formula & space group & case & method & density of states within about 0.2 eV of the Fermi level [states/eV per atom] \\
\hline
Mg3 Pt1 Zn2 & P4/mmm & using the Mg$_{3}$PtAu$_{2}$ cell parameters & HISS & 0.218 \\